Crystal  Symmetry  System  Functional  Remark  Result
reaction Mo(N(CH3)2)4* + H* → Mo(N(CH3)2)3* + HN(CH3)2* on Si-terminated tetragonal MoSi2(112)  -  -  harmonic transition-state theory on r²SCAN+rVV10//rev-vdW-DF2  the same calculation in rev-vdW-DF2 missed its lab check on barriers; the surface itself rearranges; the barrier may be far too high, as the path may not begin at the reactant's lowest pose; only an estimate, as no saddle converged; further bonds break past the saddle  log10 of the forward reaction rate per site in s⁻¹ at unit coverages and 200 °C -4.1; log10 of the forward reaction rate per site in s⁻¹ at unit coverages and 300 °C -0.9; log10 of the forward reaction rate per site in s⁻¹ at unit coverages and 400 °C 1.4; log10 of the reverse rate coefficient in s⁻¹ per surface site at 300 °C, for unit coverages of the reacting species -20.3
reaction Hf(N(CH3)2)3Cp(NH)* → Hf(HN(CH3)2)(N(CH3)2)2CpN* on Hf/N-terminated HfN(100)  -  -  r²SCAN+rVV10//rev-vdW-DF2  the same calculation in rev-vdW-DF2 missed its lab check  energy barrier for the surface reaction from the adsorbed initial state 3.04 eV
hydroxylated wurtzite ZnO(10-10), with 3.0 terminal OH, 3.0 bridging OH and 3.0 H2O per nm² of surface  -  C atom (in C9H24HfN3; bonded to 3 H and N; 1.7 Å above the adsorbate-free surface's top heavy atom; one of 2 alike) of the adsorbed product of the step O-H* + Hf(NEtMe)4 → O-Hf(NEtMe)3* + HNEtMe, adsorbed at an areal density of 0.75/nm²  r²SCAN on r²SCAN+rVV10 geometries  the product may have lower forms  C Bader charge (ground state) 0.38 e; net Bader charge of the core-ionized carbon atom, core-hole charge included -0.75 e; ΔN_Bader of the adsorbate (core-hole state minus ground state, overestimates charge transfer) 0.09; max–min spread in initial-state C 1s chemical shifts among like atoms 0.05 eV
amorphous In-Zn-O with In:Zn = 5:1  -  In atom (bonded to 6 O at 2.07 to 2.31 Å), non-defective cell, melt-quench realization 3  r²SCAN  such values missed their lab check, which had only other elements; a learned potential made the glass  ¹¹⁵In NMR quadrupolar coupling parameter C_Q -238 MHz; η (EFG) 0.64
Si  -  (Se_Si + F_i) complex, most favourable atomic arrangement for each defect charge  HSE06  -  minimum principal component of the elastic dipole tensor, charge state +1, Fermi level at the valence band maximum (positive for expansion) 4.5 eV; elastic dipole tensor, middle principal component, q = +1, E_F at VBM, positive if the defect expands the lattice 4.5 eV; largest eigenvalue of the defect force-dipole tensor at charge +1, with the Fermi level at the valence band edge (positive when the defect expands the lattice) 21.6 eV
reaction Si2H6* + Br* → SiH3SiH2* + HBr* on Si/Ti-terminated C54-TiSi2(131) (axes a < b < c)  -  -  rev-vdW-DF2  not checked against measurements; an adsorbate has partly split  energy of reaction with all species adsorbed separately 1.02 eV
ferroelectric LiNbO3  -  Ba_Li center  HSE06  a further charge may be stable; this method missed its lab check  highest stable charge q 1 e; minimum stable charge state 0.00 e
interstitial H in amorphous In-W-Zn oxide (In:W:Zn = 3:1:2)  -  mean over sites  HSE06 + transition-state theory with r²SCAN prefactors  a learned potential made the glass; not checked against measurements  log10 proton hopping rate [s⁻¹], lowest-E_a jump to a neighboring O, charge +1, 100 °C 4.2; log10 proton hopping rate [s⁻¹], lowest-E_a jump to a neighboring O, charge +1, 250 °C 6.7; log10 proton hopping rate [s⁻¹], lowest-E_a jump to a neighboring O, charge +1, 400 °C 8.1
a 5-atom Sn cluster on a free monolayer of MoS2, with one top S in 16 missing  -  lowest flat-lying form  r²SCAN+rVV10  the flat form isn't level  shortest intracluster Sn–Sn distance 2.97 Å; nearest-neighbour distance to surface S 2.61 Å; cluster charge by Bader (QTAIM) partitioning 1.26 e; net Hirshfeld spin moment of the cluster 0.0 Bohr magnetons; adhesion energy from a single-point free-cluster reference at the supported geometry (positive if bound) 4.65 eV
ligand substitution in aqueous medium ([Ru(OH)4(H2O)2] + C2H5NO2 ⇄ [Ru(C2H4NO2)(OH)3(H2O)] + 2 H2O)  -  ligand, in any protonation state: glycinate  r²SCAN-D4/SMD//B3LYP-D4 with 12 explicit outer waters  not checked against measurements, and ωB97M-V/SMD's mean absolute error on binding constants is 2.5 log units  log K_eq at 25 °C 3.2
HfZrO4  Pc  Ta on Hf's site next to a vacancy of O, polar orthorhombic phase, Hf and Zr in alternate (001) planes, charge +3, on the O site with 2 Hf at 2.13 to 2.25 Å and 2 Zr at 2.13 to 2.26 Å, atom: O with 1 Ta at 1.90 Å, 1 Hf at 2.28 Å and 1 Zr at 2.28 Å, 1.9 Å from the defect  PBEsol ΔSCF on r²SCAN geometries  such values missed their lab check  O 1s BE shift referenced to the same crystallographic site in the pristine host 0.99 eV; O 1s XPS chemical shift vs. the mean of all oxygen sites in the defect-free crystal 0.77 eV
hydroxylated m-HfO2(-111) with 2.3 terminal and 2.3 bridging OH groups per nm²  -  band of the Hf-F stretch of F bonded to Hf and Mo (mixed with the skeletal bend at Mo bonded to five F and two O; Hf-O stretch of OH bonded to two Hf; the lower in wavenumber of 2 such; one mode per cell) at the reacting site before the step O-MoF5* + H2O → O-MoF4(OH)* + HF (earlier: MoF6 binds at O-H and loses F as HF), computational cell 1.3 nm² in area  rev-vdW-DF2  such values missed their lab check in r2SCAN+rVV10; other bonds also changed, which the equation doesn't show; less sure, as it couples to atoms that were held  vibrational frequency in the harmonic approximation 402 cm-1